Formula	Case	Functional	Remark	Highest harmonic wavenumber of the defect's atoms, with the host held [cm-1]	Bader charge of that F [e]
F_O defect in amorphous InGaZnO₄	charge +1, as a fluoride ion, with F bonded to Ga at 1.89 Å, In at 2.29 Å, Zn at 2.42 Å	r2SCAN	a learned potential made the glass	414	-0.79